Calculated properties

According to rev-vdW-DF2, SnGe₃Se₃Te [Pm] (+5.4% shear strain between [100] and [010]) has an energy relative to the unstrained cell of 9.604 meV/atom and a shear stress of 2.199 GPa.
At the GGA-PBEsol level, LiCo₂S₂O₂ [Cm] (+2.4% biaxial strain in the (001) plane, other dimensions held) (remark: doubtful) shows a density of states within about 0.4 eV of the Fermi level of 0.598 states/eV per atom.
According to GGA-PBEsol, GeTi₂SnO₆ [Fm3̄m] has a volume of 11.6 Å³ per atom.
According to MACE-MPA-0 (machine-learned potential), RuNbO₄ [Cmmm] (-1.2% biaxial strain in the (001) plane) has an energy relative to the unstrained cell of 2.535 meV/atom and a mean in-plane stress, positive in tension of -2.944 GPa.